First-principles data

monoclinic Li2CO3, conduction-band electrons
functional: HSE06 with spin–orbit coupling
highest power factor normalised by the relaxation time at 300 K: 8.8 ×10¹⁰ W/(m K² s)
highest power factor normalised by the relaxation time at 600 K: 20 ×10¹⁰ W/(m K² s)
highest power factor normalised by the relaxation time at 900 K: 32 ×10¹⁰ W/(m K² s)

CaIrF6 in R-3
functional: r2SCAN and HSE06
highest polar longitudinal optical phonon frequency: 652 cm-1

Ba2InTiS5 in Cmc21, at T = 600 K
functional: r2SCAN+rVV10
frequency ω at which the normalized cumulative κL reaches 50%: 38 cm-1
frequency ω at which the normalized cumulative κL reaches 90%: 130 cm-1

AgAlTeS in I212121, mobile holes (h⁺)
functional: HSE06 with spin–orbit coupling
peak thermoelectric power factor per relaxation time at 300 K for a thermopower magnitude of 100 μV/K or more: 19 ×10¹⁰ W/(m K² s)